Calculated properties

| Compound | System | Method | Remark | Result |
|---|---|---|---|---|
| bare Mo(110) slab | reaction C4H10N* → C4H9* + HN* at a full inhibitor layer of butylamine (bound by BuNH2 → C4H10N* + ½ H2; 5.9 per nm²), 1.54 nm² cell | transition-state theory on r²SCAN+rVV10 | this method missed its lab check on layers' densities and losses; the loss may only thin the layer; the product can fall back, so it assumes a further step that takes 1 s; the products may lie far above their lowest places; with estimated vibrations | log10 of the net rate per site in s⁻¹, ignoring competing reactions (150 °C) -1.7; log10 of the net rate per site in s⁻¹, ignoring competing reactions (250 °C) 1.2; log10 of the net rate per site in s⁻¹, ignoring competing reactions (350 °C) 3.0; log10 of the net rate per site in s⁻¹, ignoring competing reactions (450 °C) 2.9 |
| NH₂/NH-terminated amorphous Si₃N₄ (4.3 NH₂/nm², 4.3 NH/nm²) | reaction Mo(CO)6 → Mo(CO)5* + CO at a full inhibitor layer of HCOOH (bound by HCOOH + NH2* → CHO2* + NH3; 4.3 per nm²), 1.16 nm² cell, gas at 10 Pa | transition-state theory on rev-vdW-DF2//r²SCAN+rVV10 | not checked against measurements; an unconfirmed saddle; its edge-sharing tetrahedra may be unusually reactive; one patch of a glass that a learned potential made; the separated products may be too high; the slab has a lower form; with estimated vibrations | log10 of the net rate per site in s⁻¹, ignoring competing reactions (150 °C) -11.9; log10 of the net rate per site in s⁻¹, ignoring competing reactions (250 °C) -9.6; log10 of the net rate per site in s⁻¹, ignoring competing reactions (350 °C) -8.1 |
| bare Cu(111) slab | reaction [C5H7O2]* + HfI4 → I* + [C5H7O2]HfI3* at a full inhibitor layer of acetylacetone (enol) (bound by Hacac → C5H7O2* + ½ H2; 2.7 per nm²), 1.48 nm² cell, gas at 10 Pa | transition-state theory on r²SCAN+rVV10 | not checked against measurements; a product has no bond to the surface, and might desorb; from a constrained structure, not a true saddle; the top may be a constrained point on the way into the layer; with estimated vibrations | log10 of the net rate per site in s⁻¹, ignoring competing reactions (150 °C) 0.9; log10 of the net rate per site in s⁻¹, ignoring competing reactions (250 °C) 0.3; log10 of the net rate per site in s⁻¹, ignoring competing reactions (350 °C) 0.0 |
| amorphous HfO₂ with 6.7 OH/nm² | reaction O-H* + Ru(cymene)(chd) → O-Ru(cymene)(chd·H)* (Ru(cymene)(chd) = (1,3-cyclohexadiene)(p-cymene)ruthenium), 1.19 nm² cell, gas at 10 Pa | transition-state theory on optB88-vdW//r²SCAN+rVV10 | r2SCAN+rVV10 missed its lab check on sticking probabilities; a lower path may exist; one patch of a glass that a learned potential made; the product can fall back, so it assumes a further step that takes 1 s | log10 of the net rate per site in s⁻¹, ignoring competing reactions (150 °C) -6.5; log10 of the net rate per site in s⁻¹, ignoring competing reactions (250 °C) -5.9; log10 of the net rate per site in s⁻¹, ignoring competing reactions (350 °C) -7.3; log10 of the net rate per site in s⁻¹, ignoring competing reactions (450 °C) -8.5 |
| amorphous Al2O3 with 7.2 OH per nm² | reaction [C2H3O2]* + Mo(cht)(CO)3 → [C2H3O2]Mo(cht)(CO)2* + CO (Mo(cht)(CO)3 = tricarbonyl(cycloheptatriene)molybdenum) at a full inhibitor layer of acetic acid (bound by AcOH + OH* → C2H3O2* + H2O; 5.4 per nm²), 1.11 nm² cell, gas at 10 Pa | transition-state theory on rev-vdW-DF2//r²SCAN+rVV10 | not checked against measurements; an unconfirmed saddle; one patch of a glass that a learned potential made; the reference layer relaxed to a lower form; the slab has a lower form; with estimated vibrations | log10 of the net rate per site in s⁻¹, ignoring competing reactions (150 °C) -14.1; log10 of the net rate per site in s⁻¹, ignoring competing reactions (250 °C) -11.6; log10 of the net rate per site in s⁻¹, ignoring competing reactions (350 °C) -9.8 |
| Ge(100)-(2×1), with one H on each dimer atom | reaction Ge-H* + BuSH → Ge-SBu* + H2 (BuSH = butanethiol), 1.28 nm² cell, gas at 10 Pa | transition-state theory on rev-vdW-DF2//r²SCAN+rVV10 | this method missed its lab check on sticking probabilities | log10 of the net rate per site in s⁻¹, ignoring competing reactions (150 °C) -13.6; log10 of the net rate per site in s⁻¹, ignoring competing reactions (250 °C) -11.0; log10 of the net rate per site in s⁻¹, ignoring competing reactions (350 °C) -9.3; log10 of the net rate per site in s⁻¹, ignoring competing reactions (450 °C) -8.0 |
| bare W(110) | reaction Hf(NMe2)4 → C8H23HfN4* + H* (by C-H scission; Hf(NMe2)4 = tetrakis(dimethylamido)hafnium) at a full inhibitor layer of 1,3-diisopropylimidazol-2-ylidene (bound by IiPr → C9H15N2* + ½ H2; 1.3 per nm²), 1.48 nm² cell, gas at 10 Pa | transition-state theory on optB88-vdW//r²SCAN+rVV10 | not checked against measurements; assumes that the H is carried off; with estimated vibrations | log10 of the net rate per site in s⁻¹, ignoring competing reactions (150 °C) 0.7; log10 of the net rate per site in s⁻¹, ignoring competing reactions (250 °C) -0.7; log10 of the net rate per site in s⁻¹, ignoring competing reactions (350 °C) -1.6 |
| amorphous SiO₂ with 4.1 OH/nm² | reaction O-H* + HfCp(OMe)3 → O-Hf(C5H5)(OMe)2* + MeOH (HfCp(OMe)3 = (cyclopentadienyl)trimethoxohafnium) at a full inhibitor layer of (dimethylamino)trimethylsilane (bound by SiMe3(NMe2) + H* → SiC3H9* + C2H7N; 2.8 per nm²), 1.45 nm² cell, gas at 10 Pa | transition-state theory on rev-vdW-DF2//r²SCAN+rVV10 | not checked against measurements; one patch of a glass that a learned potential made; the slab has a lower form; with estimated vibrations | log10 of the net rate per site in s⁻¹, ignoring competing reactions (150 °C) -18.2; log10 of the net rate per site in s⁻¹, ignoring competing reactions (250 °C) -16.1; log10 of the net rate per site in s⁻¹, ignoring competing reactions (350 °C) -14.7 |
| pristine TiN(100) | reaction [C4H4N]* + Ru(tmm)(CO)3 → [C4H4N]Ru(tmm)(CO)2* + CO (Ru(tmm)(CO)3 = tricarbonyl(trimethylenemethane)ruthenium) at a full inhibitor layer of pyrrole (bound by pyrrole → C4H4N* + ½ H2; 3.9 per nm²), less one molecule per cell,, 1.78 nm² cell, gas at 10 Pa | transition-state theory on optB88-vdW//r²SCAN+rVV10 | not checked against measurements; an unconfirmed saddle; with estimated vibrations | log10 of the net rate per site in s⁻¹, ignoring competing reactions (150 °C) -7.0; log10 of the net rate per site in s⁻¹, ignoring competing reactions (250 °C) -5.2; log10 of the net rate per site in s⁻¹, ignoring competing reactions (350 °C) -4.4 |
| amorphous Ta2O5 with 4.7 OH per nm² | reaction Ru(tmm)(CO)3 → Ru(tmm)(CO)2* + CO (Ru(tmm)(CO)3 = tricarbonyl(trimethylenemethane)ruthenium) at a full inhibitor layer of (dimethylamino)trimethylsilane (bound by SiMe3(NMe2) + H* → SiC3H9* + C2H7N; 3.9 per nm²), less one molecule per cell,, 1.27 nm² cell, gas at 10 Pa | transition-state theory on r²SCAN+rVV10 | not checked against measurements; one patch of a glass that a learned potential made; the slab has a lower form; with estimated vibrations | log10 of the net rate per site in s⁻¹, ignoring competing reactions (150 °C) -20.7; log10 of the net rate per site in s⁻¹, ignoring competing reactions (250 °C) -16.9; log10 of the net rate per site in s⁻¹, ignoring competing reactions (350 °C) -14.3 |
| Si(110), with one H on each top Si atom | reaction SnCl4 → SnCl3* + Cl* (opening one of the surface's Si-Si bonds), 1.25 nm² cell, gas at 10 Pa | transition-state theory on r²SCAN+rVV10 | this method missed its lab check on sticking probabilities; a lower path may exist; the product can fall back, so it assumes a further step that takes 1 s; with estimated vibrations | log10 of the net rate per site in s⁻¹, ignoring competing reactions (150 °C) -23.0; log10 of the net rate per site in s⁻¹, ignoring competing reactions (250 °C) -18.6; log10 of the net rate per site in s⁻¹, ignoring competing reactions (350 °C) -16.9; log10 of the net rate per site in s⁻¹, ignoring competing reactions (450 °C) -16.3 |
| bare Ru(0001) | reaction HfCl4 → HfCl3* + Cl* at a full inhibitor layer of HCOOH (bound by HCOOH → CHO2* + ½ H2; 7.6 per nm²), less one molecule per cell,, 1.57 nm² cell, gas at 10 Pa | transition-state theory on rev-vdW-DF2//r²SCAN+rVV10 | not checked against measurements; a lower path may exist; from a constrained structure, not a true saddle; the inhibitors move aside, over an unknown barrier; the product can fall back, so it assumes a further step that takes 1 s; the top may be a constrained point on the way into the layer; with estimated vibrations | log10 of the net rate per site in s⁻¹, ignoring competing reactions (150 °C) -14.5; log10 of the net rate per site in s⁻¹, ignoring competing reactions (250 °C) -11.7; log10 of the net rate per site in s⁻¹, ignoring competing reactions (350 °C) -10.6 |
| bare Co(0001) slab | reaction [C2H3O2]* + Ru(tmm)(CO)3 → [C2H3O2]Ru(tmm)(CO)2* + CO (Ru(tmm)(CO)3 = tricarbonyl(trimethylenemethane)ruthenium) at a full inhibitor layer of acetic acid (bound by AcOH → C2H3O2* + ½ H2; 6.8 per nm²), 1.47 nm² cell, gas at 10 Pa | transition-state theory on rev-vdW-DF2//r²SCAN+rVV10 | not checked against measurements; from a constrained structure, not a true saddle; the separated products may be too high; with estimated vibrations | log10 of the net rate per site in s⁻¹, ignoring competing reactions (150 °C) -21.1; log10 of the net rate per site in s⁻¹, ignoring competing reactions (250 °C) -17.3; log10 of the net rate per site in s⁻¹, ignoring competing reactions (350 °C) -14.7 |
| Si₀.₅Ge₀.₅(100)(2×1) at 1 ML H coverage (one H on each dimer atom) | reaction Si-H* + Hf(NMe2)4 → Si-Hf(NMe2)3* + HNMe2 (Hf(NMe2)4 = tetrakis(dimethylamido)hafnium), 1.22 nm² cell, gas at 10 Pa | transition-state theory on rev-vdW-DF2//r²SCAN+rVV10 | this method missed its lab check on sticking probabilities; a lower path may exist; one random arrangement of the alloy; with estimated vibrations | log10 of the net rate per site in s⁻¹, ignoring competing reactions (150 °C) -2.0; log10 of the net rate per site in s⁻¹, ignoring competing reactions (250 °C) -2.1; log10 of the net rate per site in s⁻¹, ignoring competing reactions (350 °C) -2.1; log10 of the net rate per site in s⁻¹, ignoring competing reactions (450 °C) -2.2 |